{"compound": "gas-phase DEA reaction MoFCl2 + e⁻ → MoCl2 + F⁻", "method": "ωB97M-V//ωB97X-D3(BJ)", "remark": "not checked against measurements", "0 K thermochemical limit for the reaction [eV]": 1.88}
{"compound": "InGaZnO4 (R3m) containing 3.1×10²¹ cm⁻³ of Zr_In defects (25% of In sites)", "system": "crystal with separate Ga and Zn layers, neutral dopants in a periodic supercell, undoped r2SCAN lattice parameters, without SOC", "method": "r2SCAN meta-GGA", "remark": "not checked against measurements", "rigid-band Fermi level above the CBM of the pristine host at the same electron density [eV]": 1.979, "g(EF) of the undoped host in the rigid-band model at equal electron concentration [per eV per cm³]": 3.4e+21}
{"compound": "4H-SiC", "system": "magnesium incorporated on the silicon sublattice (Mg_Si), 4H polytype, charge -1, spin 1/2, on the quasi-cubic site of Si, about Cs symmetry, nucleus: Si with 4 C at 1.86 to 1.89 Å, 1.86 Å from the atom with the most spin", "method": "r2SCAN on HSE06 geometries", "site spin magnetisation (Voronoi-cell integration) [electrons]": 0.002}
{"compound": "S substituting for Ni at the coincidence interface of Pnma NiSi(010) with two sheets of graphene", "system": "1 solute per 1.13 nm², 4:21 surface-cell coincidence, twist 12.6°, graphene strain 2.4% and 1%", "method": "r2SCAN+rVV10", "remark": "the same calculation in r2SCAN missed its lab check; an idealized interface, with no sites tried inside the graphene", "change in Griffith work of interfacial separation per solute atom (Rice-Wang, negative if embrittling), solute on the NiSi fracture surface [eV]": -0.62, "change in work of separation per unit area, solute on the NiSi fracture surface [J m-2]": -0.09}
{"compound": "a-HfO2 (6.7 OH/nm²)", "system": "reaction O-H* + PH3 → O-PH2* + H2, 1.19 nm² supercell, gas pressure 10 Pa", "method": "transition-state theory on rev-vdW-DF2//r2SCAN+rVV10", "remark": "this method missed its lab check on sticking probabilities; a lower path may exist; one patch of a glass that a learned potential made; with estimated vibrations", "Arrhenius activation energy of the reaction from the adsorbed state at 250 °C [eV]": 2.30, "log10 of the rate constant from the adsorbed state in s⁻¹ at 250 °C": -10.6, "common logarithm of the rate coefficient for the reverse process (per second) at 250 °C": -3.9, "log10 of the reaction probability at 250 °C": -21.9}
{"compound": "gaseous Cu(acac)(NH3)", "system": "name: (acetylacetonato)(ammine)copper", "method": "r2SCAN-D4//ωB97X-D3(BJ)", "remark": "not checked against measurements; the double hybrid and the other functionals disagree", "ionisation energy (vertical) [eV]": 6.58, "AIE [eV]": 6.22}
{"compound": "dissociation step *CH2NH2 → *CH2 + *NH2 on the (110) facet of RhAl terminated by both Al and Rh", "method": "optB88-vdW//rev-vdW-DF2", "remark": "not checked against measurements", "ΔEr (each adsorbed species calculated separately) [eV]": 0.17}
{"compound": "solid Al(PMe3)Cl3", "system": "P21/m molecular crystal with 2 formula units in the primitive unit cell", "method": "PBE0-D4//rev-vdW-DF2", "remark": "the same calculation in rev-vdW-DF2 missed its lab check on differences between like compounds; melting and decomposition are ignored; this method overstates metal-organics' vapor pressures, on average over tenfold", "vapour pressure at 25 °C expressed as log₁₀(p/Pa)": -1.9, "vapour pressure at 75 °C expressed as log₁₀(p/Pa)": 0.6, "vapour pressure at 125 °C expressed as log₁₀(p/Pa)": 2.5, "vapour pressure at 175 °C expressed as log₁₀(p/Pa)": 3.9, "sublimation temperature at 1 Torr vapor pressure [K]": 388}
{"compound": "CH2CN adsorbed on Si-terminated NiSi2(111)", "method": "rev-vdW-DF2", "shortest adsorbate-to-substrate C–Si bond distance [angstrom]": 2.06, "shortest adsorbate-to-substrate N–Si bond distance [angstrom]": 1.97, "internal C-H bond length of the adsorbate [angstrom]": 1.10, "length of the C–C bond in the adsorbed state [angstrom]": 1.41, "internal C-N bond length of the adsorbate [angstrom]": 1.18}
{"compound": "Hf(CH3)2Cp adsorbed on Si-terminated HfSi(210) (axes b < c < a)", "method": "rev-vdW-DF2", "total net Bader charge summed over the adsorbate atoms [e]": -0.01, "adsorption-induced work function shift Δφ for a surface area of 1.07 nm² per adsorbate [eV]": -0.73, "highest harmonic wavenumber of the adsorbate [cm-1]": 3151}
{"compound": "β-Si3N4(0001) with a NH2 coverage of 6.0 nm⁻² and a NH coverage of 6.0 nm⁻²", "system": "etch step (*N)Si(OH)3 + H2O(g) → *NH + Si(OH)4(g) (H2O breaking the last Si-N back bond; once the site has reacted with 2 H2O), surface unit cell of 1.50 nm²", "method": "transition-state theory on rev-vdW-DF2//r2SCAN+rVV10", "remark": "r2SCAN+rVV10 missed its lab check on barriers", "log10 of the rate per empty site in s⁻¹ for gas-phase reactant at 1 Torr crossing the barrier at 25 °C": -17.7, "log10 of the rate per empty site in s⁻¹ for gas-phase reactant at 1 Torr crossing the barrier at 250 °C": -9.4, "log10 of the rate per empty site in s⁻¹ for gas-phase reactant at 1 Torr crossing the barrier at 600 °C": -4.7, "log10 of the rate constant (s⁻¹) from the adsorbed state at 25 °C": -14.8, "log10 of the rate constant (s⁻¹) from the adsorbed state at 250 °C": -3.3, "log10 of the rate constant (s⁻¹) from the adsorbed state at 600 °C": 2.9}
{"compound": "gas-phase negative ion formation via e⁻ + HfCl2Br → HfClBr⁻ + Cl", "method": "PBE0-D3(BJ)//ωB97X-D3(BJ)", "remark": "not checked against measurements", "0 K thermochemical limit for the reaction [eV]": 3.92}